According to DFT-r2SCAN, Sr3BN3 [P4/mmm] has an effective mass of electrons of 0.34 m_0.